First-principles data

According to r2SCAN, F_O in amorphous In-Ga-Zn-O (In:Ga:Zn = 4:1:1) (site: O, original bonds: O–In 2.08 Å, O–In 2.12 Å, O–In 2.13 Å) (remark: a learned potential made the glass; not checked against measurements; one site in one model; includes a lasting rearrangement of the glass) has a Fermi level, counted upwards from the conduction band minimum, at which the ion takes two electrons and parts into a neutral O vacancy and a distant ion (charge +1) of 0.92 eV.

According to HSE06 (relaxed in HSE06), F on O's site in amorphous InGaZnO4 (at an O site originally bonded to Zn at 1.92 Å, Zn at 1.95 Å, In at 2.09 Å, Zn at 2.22 Å) (remark: a learned potential made the glass; not checked against measurements; one site in one model) has a Fermi level, counted upwards from the conduction band minimum, at which the ion takes two electrons and parts into a neutral O vacancy and a distant ion (charge +1) of 0.40 eV.

According to HISS, Cl_O in amorphous In-Ga-Zn-O (In:Ga:Zn = 3:1:1) (site mean) (remark: a learned potential made the glass; not checked against measurements; some of the neutral vacancies are shallow in r2SCAN, and may ionise in a larger cell) has a Fermi level, counted upwards from the conduction band minimum, at which the ion takes two electrons and parts into a neutral O vacancy and a distant ion (charge +1) of 0.53 eV.

According to HISS, F_O in amorphous In-Ga-Zn-O (In:Ga:Zn = 1:4:1) (site: O, original bonds: O–Ga 1.81 Å, O–Ga 1.93 Å, O–Ga 1.94 Å) (remark: a learned potential made the glass; not checked against measurements; one site in one model) has a Fermi level, counted upwards from the conduction band minimum, at which the ion takes two electrons and parts into a neutral O vacancy and a distant ion (charge +1) of -0.12 eV.

At the HISS level, F_O in amorphous In-Ga-Zn-O (In:Ga:Zn = 2:1:3) (taking the place of an O originally bonded to Ga 1.84 Å, Zn 2.00 Å, Ga 2.15 Å, In 2.18 Å) (remark: a learned potential made the glass; not checked against measurements; one site in one model) shows a Fermi level, counted upwards from the conduction band minimum, at which the ion takes two electrons and parts into a neutral O vacancy and a distant ion (charge +1) of 0.30 eV.

According to r2SCAN, F on O's site in amorphous In-Ga-Zn oxide (In:Ga:Zn = 10:1:1) (at an O site originally bonded to In at 2.15 Å, In at 2.15 Å, In at 2.21 Å, In at 2.21 Å) (remark: a learned potential made the glass; not checked against measurements; one site in one model) has a Fermi level, counted upwards from the conduction band minimum, at which the ion takes two electrons and parts into a neutral O vacancy and a distant ion (charge +1) of 0.99 eV.

According to DD-PBE0, the Cl_O defect in a-In-Zn-O (In/Zn = 2/1) (site of an O atom bonded in the pristine cell to Zn at 1.87 Å, In at 2.04 Å, Zn at 2.05 Å) (remark: a learned potential made the glass; not checked against measurements; one site in one model; includes a lasting rearrangement of the glass) has a Fermi level, counted upwards from the conduction band minimum, at which the ion takes two electrons and parts into a neutral O vacancy and a distant ion (charge +1) of 0.82 eV.

According to HISS, Cl_O in amorphous In-Ga-Zn-O (In:Ga:Zn = 1:2:1) (oxygen position formerly bound to two gallium atoms at 1.84 and 1.93 Å, indium at 2.10 Å and zinc at 2.30 Å) (remark: a learned potential made the glass; not checked against measurements; one site in one model; includes a lasting rearrangement of the glass) has a Fermi level, counted upwards from the conduction band minimum, at which the ion takes two electrons and parts into a neutral O vacancy and a distant ion (charge +1) of 0.19 eV.

At the r2SCAN level, F_O in amorphous In-Ga-Zn-O (In:Ga:Zn = 1:3:2) (site: O, original bonds: O–Ga 1.85 Å, O–Ga 1.87 Å, O–Ga 1.89 Å) (remark: a learned potential made the glass; not checked against measurements; one site in one model) shows a Fermi level, counted upwards from the conduction band minimum, at which the ion takes two electrons and parts into a neutral O vacancy and a distant ion (charge +1) of 0.29 eV.

At the DD-PBE0 level, the F_O defect in a-Ga-Zn-O (Ga/Zn = 1/2) (3-fold O site, pre-defect distances 1.83/1.85 Å to Ga and 1.99 Å to Zn) (remark: a learned potential made the glass; not checked against measurements; one site in one model; includes a lasting rearrangement of the glass) shows a Fermi level, counted upwards from the conduction band minimum, at which the ion takes two electrons and parts into a neutral O vacancy and a distant ion (charge +1) of -0.14 eV.

At the HISS level, the F_O defect in a-Ga-Zn-O (Ga/Zn = 5/1) (site: O, original bonds: O–Ga 1.83 Å, O–Ga 1.84 Å, O–Ga 1.92 Å) (remark: a learned potential made the glass; not checked against measurements; one site in one model; includes a lasting rearrangement of the glass) shows a Fermi level, counted upwards from the conduction band minimum, at which the ion takes two electrons and parts into a neutral O vacancy and a distant ion (charge +1) of -1.05 eV.

According to HSE06 (relaxed in HSE06), F_O in amorphous In-Ga-Zn-O (In:Ga:Zn = 2:1:1) (O site originally coordinated by Ga (1.87 Å) and two In (2.05 and 2.14 Å)) (remark: a learned potential made the glass; not checked against measurements; one site in one model) has a Fermi level, counted upwards from the conduction band minimum, at which the ion takes two electrons and parts into a neutral O vacancy and a distant ion (charge +1) of 0.51 eV.